When Li2HfF6 (lithium hexafluorohafnate) (P-31m) is calculated with PBEsol (remark: doubtful: it includes the strain energy of another functional's geometry), the ΔHf is -3.49 eV per atom.
We ran PBE on La2S3Y (Immm) and found that its ΔHf is -2.10 eV per atom.
When a sheet of In2AlGaSe4 is calculated with PBEsol, the ΔHf is -0.47 eV per atom.
We ran PBE on Ga4S5Se (P1) and found that its ΔHf is -0.65 eV per atom.
When Ga3Al3As2N4 (Cm) is calculated with PET-OMAD-S (machine-learned potential), the ΔHf is -0.66 eV per atom.
We ran MACE-MPA-0 (machine-learned potential) on Mn2SnTi (Ama2) and found that its ΔHf is -0.07 eV per atom.
We ran PBE on C3NbTa2 (I4/mmm) (remark: doubtful: it includes the strain energy of another functional's geometry) and found that its ΔHf is -0.65 eV per atom.
When AlGaInSb3 (Imm2) is calculated with PBEsol, the ΔHf is -0.08 eV per atom.